Simulation summary

DFT (LDA) predicts that SiSn [Pnnm] (remark: doubtful: the gap is so narrow that the bands may be crossed or inverted) has a calculated band gap of 0.13 eV. GW (G0W0 from HSE06) predicts that BeTe [P4₂/mnm] has a calculated band gap of 3.14 eV. Experimentally, BeTe (zinc blende, F-43m) has a band gap of 2.8 eV (300 K, indirect, optical reflection). DFT-PBEsol gives Ti₃In [Pmmn] a calculated band gap of 0.00 eV. DFT (LDA) predicts that Zr₂AuCu [I4/mmm] has a calculated band gap of 0.00 eV.